Computed values

| Compound | Case | Functional | Result |
|---|---|---|---|
| one Pd-for-Si substitution 1.9 Å deep in PtSi(011) with Si termination | c > a > b cell setting | rev-vdW-DF2 | Δz of Pd from the topmost clean-surface atoms (positive outward) -2.05 Å; displacement Δr of Pd from its nominal lattice site 0.29 Å; shortest Pd–Si distance 2.38 Å; shortest Pd–Pt distance 2.66 Å; Bader charge on Pd -0.32 e; max. host atom displacement 0.54 Å |
| one palladium atom replacing silicon 2.1 Å into CsCl-type RuSi from the (110) facet terminated by ruthenium and silicon | - | rev-vdW-DF2 | Δz of Pd from the topmost clean-surface atoms (positive outward) -2.10 Å; displacement Δr of Pd from its nominal lattice site 0.00 Å; shortest Pd–Ru distance 2.54 Å; shortest Pd–Si distance 2.89 Å; Bader charge on Pd -0.20 e; max. host atom displacement 0.12 Å |